| crystal | symmetry | method | magnetic moment per atom [μB/atom] |
|---|---|---|---|
| MgCoMn$_{3}$O$_{8}$ | Cm | r2SCAN+U | 0.46 |
| Ca$_{4}$TaN$_{4}$ | P$\bar{1}$ | DFT (r2SCAN) | 0.00 |
| NaPuWMoO$_{8}$ | I$\bar{4}$ | DFT (r2SCAN) | 0.42 |
| 1T-TiTe2 | P-3m1 | r2SCAN0 | 0.00 |
| TiV6Sn6 | P6/mmm | DFT (r2SCAN) | 0.04 |
| TcSCl$_{3}$ | P$\bar{1}$ | r2SCAN+rVV10 | 0.00 |
| PbFeBrCl$_{4}$ | P$\bar{1}$ | r2SCAN+U+rVV10 | 0.00 |
| RbIrSbO6 | P312 | DFT (r2SCAN) | 0.00 |
| bcc niobium | - | B3LYP | 0.00 |
| ScNb6Cl18 | R-3 | r2SCAN+rVV10 | 0.00 |
| Ba$_{3}$Ir | Cmmm | r2SCAN+rVV10 | 0.00 |
| La$_{4}$NiCu$_{3}$ | Pmm2 | DFT (r2SCAN) | 0.01 |
| La$_{6}$SnO$_{12}$ | P$\bar{1}$ | DFT (r2SCAN) | 0.11 |
| FeV$_{4}$O$_{12}$ | P1 | r2SCAN+U | 0.35 |
| BaCaAg | I4mm | DFT (r2SCAN) | 0.03 |
| LaScSb | I4/mmm | r2SCAN+rVV10 | 0.60 |